baddeleyite (zirconium oxide), tantalum substitutional on zirconium complexed with hydrogen in an interstitial position, ground-state structure at each charge state q by DD-r2SCAN (remark: the pair may not be bound; not checked against measurements) => lowest principal elastic dipole moment at charge +2 and EF = Ev (positive sign: defect expands the lattice) -11.0 eV, elastic dipole P_mid (intermediate eigenvalue, positive for outward expansion of the crystal), charge +2, EF = VBM -3.3 eV, highest elastic dipole principal value for the defect with charge +2, Fermi level at the top of the valence band (expansion positive) 0.7 eV
In at the coincidence interface of Cu(111) with N-terminated wurtzite AlN(000-1), substituting on the most compressed Cu site, one solute atom per 0.72 nm², matched at 13:9 surface cells, rotated by 13.9°, AlN strained by -2.2% and -2.2% by r2SCAN (remark: not checked against measurements; an idealized interface, with no sites tried inside the AlN; the cell's two interfaces act on each other across the thin layer) => E_seg relative to a substitutional site in bulk Cu (negative if bound) -0.84 eV
gas-phase V(N(CH₃)₂)4 + N₂H₄ → V(N(CH₃)₂)3(NH₂NH) + HN(CH₃)₂ by PW6B95-D3(BJ)//ωB97X-D3(BJ) (remark: the same calculation in ωB97M-V missed its lab check on transition metals' reaction enthalpies) => enthalpy of reaction at 298 K 1.4 kJ mol⁻¹
monoclinic gallia, tin substitutional on gallium complexed with a zinc substitutional on gallium, charge +1, spin 1/2, on the Ga site with 4 O at a mean 1.84 Å and the Ga site with 6 O at a mean 2.00 Å, about Cs symmetry, nucleus: O with 3 Ga at 1.84 to 1.92 Å, 2.78 Å from the atom with the most spin, mean of 2 alike by PBEsol on HSE06 geometries => ¹⁷O hyperfine coupling (Axx + Ayy + Azz)/3 0.01 MHz, ¹⁷O anisotropic hfi parameter (A∥ − a)/2 -4.39 MHz, ¹⁷O NQCC 6.52 MHz, N↑ − N↓ in the atom's Voronoi cell 0.027 electrons